DFT results

Q: What does HSE06+D3 give for silicon tetrabromide (I4̄3m)?
A: The computed lowest direct band-gap energy E_dir is 5.596 eV and the median of the energy distribution of optical transitions is 10.37 eV.

Task: estimate the vdW-DF result for RhNiAgIr₃ (Amm2).
Answer: density of states N(E) averaged over approximately E_F ± 0.2 eV 1.408 states/eV per atom

Q: What does rev-vdW-DF2 give for 1T-hafnium ditelluride (-0.8% [112̄0] uniaxial strain)?
A: The volume per atom is 30 Å3/atom.

Q: What does r²SCAN give for NiGeO₂ (P1) (4 GPa)?
A: The computed lowest direct band-gap energy E_dir is 0.239 eV.

Q: What does r²SCAN give for InSnTe₂ (P4/mmm)?
A: The formation energy is -0.3 eV per atom.

Task: estimate the CHGNet 0.3.0 (machine-learned potential) result for In₂NbVO₈ (P2).
Answer: volume per atom 12 Å3/atom

Q: What does r²SCAN give for V₄CuNi₃ (Fmm2) ((001) plane strained biaxially by -1.5%)?
A: The density of states N(E) averaged over approximately E_F ± 0.2 eV is 1.041 states/eV per atom, the E_strain is 6.299 meV/atom and the mean in-plane normal stress in the tension-positive convention is -5.737 GPa.

Q: What does LDA give for LuV₂ (P6/mmm)?
A: The density of states N(E) averaged over approximately E_F ± 0.2 eV is 1.268 states/eV per atom and the ⟨v_F⟩ is 2.226 10⁵ m/s.

Task: estimate the GFN1-xTB (tight binding) result for PdCo₂Si₄ (R3̄m).
Answer: volume per atom 14 Å3/atom

Task: estimate the mBJ result for Pb3MgSe4 (R-3m).
Answer: computed lowest direct band-gap energy E_dir 1.136 eV

Q: What does LDA give for MnFeCo₂Ni₄ (Pmm2)?
A: The net magnetic moment μ is 1.4 μB/atom.

Q: What does r²SCAN give for Al₇N₅P₂ (R3m)?
A: The volume per atom is 13 Å3/atom.

Q: What does GGA-PBEsol give for Cu₄Se₃ (I4₁/amd) (remark: doubtful: the average over energy may be far from the value at the Fermi level itself, and can even change the other way)?
A: The density of states N(E) averaged over approximately E_F ± 0.4 eV is 0.381 states/eV per atom.

Q: What does GW (G0W0 from PBEsol) give for Tl₅Br₄I (C2/m) ((001) plane strained biaxially by +3%)?
A: The computed lowest direct band-gap energy E_dir is 3.104 eV.

Task: estimate the r²SCAN result for Hf₄Zr₄Mo₃WIr₄ (P4̄3m) ((001) plane strained biaxially by -1.5%).
Answer: computed band gap 0.0 eV

Q: What does GGA-PBEsol give for TiCo₇ (Fm3̄m)?
A: The volume per atom is 11 Å3/atom.

Q: What does r²SCAN give for stannite copper zinc germanium selenide (I4̄2m) ((110)-plane biaxial strain: +2.25%, cell clamped out of plane)?
A: The E_strain is 10.30 meV/atom and the mean in-plane normal stress in the tension-positive convention is 3.208 GPa.

Task: estimate the vdW-DF-cx result for UPdZn4 (F-43m).
Answer: net magnetic moment μ 0.5 μB/atom

Task: estimate the GGA-PBEsol result for La₂Au₆Zn (P3̄m1).
Answer: computed band gap 0.0 eV

Task: estimate the LDA result for 1T-zirconium ditelluride (-0.8% [11̄00] uniaxial strain).
Answer: density of states N(E) averaged over approximately E_F ± 0.2 eV 0.331 states/eV per atom and ⟨v_F⟩ 4.489 10⁵ m/s

Q: What does r²SCAN give for Li₄Pb₂S₅O (Cm)?
A: The effective mass of electrons is 0.30 m0.

Task: estimate the r²SCAN result for CdMoN₂ (P6₃mc) (-0.5% [0001] uniaxial strain).
Answer: lattice parameter a 2.970 Å, lattice parameter c 12.54 Å, calculated density 8.198 g/cc, mean distance to the closest neighbouring atom 2.107 Å, min. Mo–1NN distance 2.078 Å and maximum first-shell bond length around molybdenum 2.127 Å

Q: What does TPSSh give for MgPb₃S₄ (C2/m) ((001) plane strained biaxially by -1%)?
A: The computed band gap is 1.1 eV.

Task: estimate the vdW-DF-C09 result for Ni3CdAl2 (P4/mmm) (remark: doubtful: it includes the strain energy of another functional's geometry).
Answer: formation energy -0.4 eV per atom